Computed values

Task: estimate the r2SCAN on r2SCAN+rVV10 geometries result for a surface Ti atom (bonded to 5 N, and to N of the adsorbate; 0.2 Å below the adsorbate-free surface's top heavy atom) beside reacted trisilylamine (rearranged) on clean TiN(100) (θ = 0.86 nm⁻²) (remark: other products may be lower).
Answer: ground-state partial charge on Ti from Bader analysis 1.82 e and final-state partial charge on Ti from Bader analysis, including the charge of the core hole 1.44 e